According to r2SCAN on r2SCAN+rVV10 geometries, a surface O atom (bonded to H and Zn, and to Al of the adsorbate; donating an H bond to O; 0.5 Å above the adsorbate-free surface's top heavy atom) beside the adsorbed product of the step O-H* + AlMe2(OiPr) → O-AlMe(OiPr)* + CH4 on hydroxylated wurtzite ZnO(0001), with 5.6 bridging OH per nm² (coverage 0.92 per nm²) (remark: the slab has an unscreened polarization field; the product may have lower forms) has a net Bader charge of the oxygen atom in the ground state of -1.47 e and a Bader atomic charge q(O) in the core-hole final state, hole charge counted of -0.89 e.
At the transition-state theory with Eckart tunneling on PW6B95-D3(BJ)//ωB97X-D3(BJ) level, the gas-phase ligand exchange Ru(acac)2(CO)2 + SiH(CH3)3 → RuH(acac)(CO)2 + Si(CH3)3(OC(CH3)(CHC(CH3)(O))) (acac: acetylacetonate) (remark: not checked against measurements; part of the path wasn't followed, so the barrier may be higher) shows a log10(k∞/cm³ molecule⁻¹ s⁻¹) at 100 °C of -25.9, a log10(k∞/cm³ molecule⁻¹ s⁻¹) at 200 °C of -23.8, a log10(k∞/cm³ molecule⁻¹ s⁻¹) at 300 °C of -22.3 and a log10(k∞/cm³ molecule⁻¹ s⁻¹) at 400 °C of -21.3.